Computed values

Task: estimate the r²SCAN+rVV10 result for SrPbMgMoO6 (I-4) (remark: doubtful: the cell and its end members may not have kept one structure).
Answer: energy of mixing from Sr2MgMoO6 and Pb2MgMoO6 in the I4/m structure -0.899 meV/atom